Simulation summary

| Formula | Symmetry | Functional | Average volume per atom [Å3/atom] |
|---|---|---|---|
| Cr3CN | Cmcm | PBEsol | 8.5 |
| TaV₅W₄ | P4/mmm, no. 123 | PBEsol | 14.4 |